DFT results

Calculations on an isolated Ag adatom at a close-packed step edge of Ir(100) with RPBE (remark: the same calculation in r2SCAN+rVV10 missed its lab check on metal adatoms) yield a step-foot adsorption energy, E_ads = E(slab+atom) − E(slab) − E(atom) of -2.591 eV.